| Formula | Space group | Functional | Remark | net spin moment [Bohr magnetons per atom] |
|---|---|---|---|---|
| Tl<sub>3</sub>ScF<sub>6</sub> | P2<sub>1</sub>/c, monoclinic | PBE0 | - | 0.00 |
| CoPtRh<sub>2</sub>O<sub>6</sub> | Cmmm, orthorhombic | r²SCAN+U | - | 0.14 |
| BaAlSnBi | I4/mmm | PBE | - | 0.00 |
| K<sub>2</sub>FeH<sub>5</sub> | C2/m, monoclinic | r2SCAN | - | 0.00 |
| Y3Pt | Pnma | r2SCAN | - | 0.14 |
| Na<sub>3</sub>GaTiO<sub>5</sub> | Pna2<sub>1</sub>, orthorhombic | r²SCANh | - | 0.00 |
| ferric hydroxide (Fe(OH)<sub>3</sub>) | R-3, rhombohedral | HSE06 | - | 0.00 |
| KAs<sub>4</sub>O<sub>6</sub>I | P6/mmm, hexagonal | PBE | - | 0.00 |
| Ti<sub>2</sub>MoCu<sub>2</sub> | I4/mmm, tetragonal | r2SCAN | - | 0.00 |
| CrSbF<sub>8</sub> | C2/c, monoclinic | r²SCAN+U | the magnetic order is undecided | 0.30 |
| LaYCo<sub>4</sub> | R3m, rhombohedral | r2SCAN | - | 0.00 |
| KPbCl<sub>5</sub> | R32, rhombohedral | r²SCAN+rVV10 | - | 0.00 |
| CsSb2BSe5 | P-1 | r²SCAN+rVV10 | - | 0.00 |
| Na<sub>2</sub>PO<sub>3</sub> | P-31m, trigonal | r2SCAN | - | 0.00 |
| TiWBr<sub>6</sub> | P4<sub>2</sub>/m, tetragonal | r²SCAN+U | the magnetic order is undecided | 0.50 |
| Y<sub>3</sub>Cu<sub>4</sub>Si<sub>4</sub> | Immm, orthorhombic | PBE | - | 0.00 |
| Y<sub>4</sub>Hf<sub>3</sub>O<sub>12</sub> | P-1, triclinic | r2SCAN | - | 0.00 |
| Rb<sub>7</sub>Fe<sub>2</sub>F<sub>11</sub> | C2/c, monoclinic | r²SCAN+U | - | 0.00 |
| orthorhombic distrontium silicide | Pnma, orthorhombic | r2SCAN | - | 0.00 |
| Ba<sub>3</sub>Mn<sub>2</sub>O<sub>5</sub> | I2<sub>1</sub>3, cubic | r²SCAN+U | - | 0.00 |
| tantalum tetraiodide (TaI<sub>4</sub>) | Cmc2<sub>1</sub>, orthorhombic | r²SCAN+rVV10 | - | 0.00 |
| NaLi<sub>2</sub>Sb | Fm-3m, cubic | r2SCAN | - | 0.00 |
| Cs<sub>2</sub>AlH<sub>3</sub> | P-3m1, trigonal | HSEsol | - | 0.00 |
| CuHfNS | R-3m, rhombohedral | r2SCAN | - | 0.00 |
| CrBrCl<sub>2</sub> | C2/m, monoclinic | r²SCAN+rVV10 | the magnetic order is undecided | 0.75 |
| sodium dititanate (Na<sub>2</sub>Ti<sub>2</sub>O<sub>5</sub>) | Fdd2, orthorhombic | r²SCAN+U | - | 0.00 |
| AgBrCl<sub>4</sub> | C222<sub>1</sub>, orthorhombic | PBE | - | 0.00 |
| beta-KBiP2Se6 | - | PBE+D3 | - | 0.00 |
| PrRu3Si2 | P6/mmm, No. 191 | PBE | 4f moments left out | 0.00 |
| Ni(SH)<sub>2</sub> | R-3, rhombohedral | r2SCAN | - | 0.00 |
| HgP<sub>2</sub> | P6<sub>3</sub>mc, hexagonal | optB86b-vdW | - | 0.00 |
| Pm<sub>2</sub>AsS | I4<sub>1</sub>/amd, tetragonal | r²SCAN+rVV10 | 4f moments left out | 0.00 |